Calculations on the scandium cobalt aluminum germanide Sc2CoAl4Ge2 (space group I4/mmm) with r2SCAN yield a real part of the relative permittivity at 633 nm of 7.0 and an imaginary relative permittivity (2nk) at 633 nm of 17.